{"compound": "ordered GaSb0.2As0.8", "space_group": "I-4", "method": "PBEsol", "remark": "doubtful: the gap is so narrow that the bands may be inverted", "directionally averaged hole effective mass (harmonic mean) [mₑ]": 0.050}
{"compound": "Al3InP2Sb2", "space_group": "Cm", "method": "LDA", "directionally averaged hole effective mass (harmonic mean) [mₑ]": 0.186}
{"compound": "In2MgS4", "space_group": "I-42m", "method": "r²SCAN", "remark": "doubtful", "directionally averaged hole effective mass (harmonic mean) [mₑ]": 0.618}
{"compound": "CdO8Sn2Zn3", "space_group": "R-3m", "method": "PBEsol", "remark": "doubtful: the gap is so narrow that the bands may be inverted", "directionally averaged hole effective mass (harmonic mean) [mₑ]": 1.509}
{"compound": "Cl2INa", "space_group": "C2/c", "method": "rMS-RPBEl", "remark": "doubtful", "directionally averaged hole effective mass (harmonic mean) [mₑ]": 2.119}
{"compound": "AsCd4CsP2", "space_group": "P4/mmm", "method": "SG4", "directionally averaged hole effective mass (harmonic mean) [mₑ]": 0.171, "arithmetic mean of the Voigt and Reuss shear moduli [GPa]": 17.60, "isotropic Young's modulus in the Voigt–Reuss–Hill (VRH) scheme [GPa]": 44.60, "elastic tensor component C11 [GPa]": 80.66, "elastic tensor component C12 [GPa]": 16.78}
{"compound": "LiMgRbS2", "space_group": "I-4m2", "method": "TASK", "directionally averaged hole effective mass (harmonic mean) [mₑ]": 1.408}
{"compound": "AlAsGa4P4", "space_group": "R3m", "method": "SOGGA", "directionally averaged hole effective mass (harmonic mean) [mₑ]": 0.214}
{"compound": "Y2LuF3Br6", "space_group": "C2/m", "method": "r2SCAN+rVV10", "directionally averaged hole effective mass (harmonic mean) [mₑ]": 1.739, "YFBr2–LuFBr2 mixing energy (Immm endmembers as reference) [meV atom⁻¹]": 0.136}
{"compound": "MgCd2Zn5Se8", "space_group": "P3m1", "method": "mBJ", "directionally averaged hole effective mass (harmonic mean) [mₑ]": 0.687}
{"compound": "Na2MgHgF6", "space_group": "R3", "method": "PBEsol", "remark": "doubtful", "directionally averaged hole effective mass (harmonic mean) [mₑ]": 4.736}
{"compound": "Ba2Bi2OSr2", "space_group": "I4/mmm", "method": "vdW-DF3-opt1", "directionally averaged hole effective mass (harmonic mean) [mₑ]": 0.200, "arithmetic mean of the Voigt and Reuss shear moduli [GPa]": 22.24, "isotropic Young's modulus in the Voigt–Reuss–Hill (VRH) scheme [GPa]": 56.09, "elastic tensor component C11 [GPa]": 81.72, "elastic tensor component C12 [GPa]": 16.40, "elastic tensor component C13 [GPa]": 23.73}